PET-OMat-S (machine-learned potential) gives orthorhombic ordered Sn₀.₅Ge₀.₂₅Si₀.₂₅ [Pmm2] a ΔEf of 0.12 eV/atom.
SevenNet-0+D3(BJ) (machine-learned potential) gives monoclinic ordered PbGe₀.₅Si₀.₅O₄ [C2/m] (remark: without LO-TO splitting) a highest optical phonon frequency at Γ of 775 cm^-1.